Computed values

LAK ΔSCF on r²SCAN geometries run on reduced-density amorphous InGaZnO₄ (ρ = 4.75 g cm⁻³), Ga atom (neighbours O at 1.84, 1.86 and 1.88 Å; H at 1.58 Å; nearest metal Ga at 3.22 Å; 1.58 Å from the defect) at an O vacancy holding one H (charge -1; as H on metal; the missing O was bonded to 2 In and 1 Ga; nearest metals Ga at 1.6 Å, In at 2.3 Å, Ga at 3.3 Å, In at 3.6 Å and In at 3.7 Å) (remark: not checked against measurements; a learned potential made the glass; metals trap two of the electrons, and in HSE06 such forms are almost never as stable as charge +1; without the cell's charged background, about 0.2 eV higher per unit of positive charge) finished: Ga 2p core-level binding energy shift relative to the Ga average in the defect-free film = -0.11 eV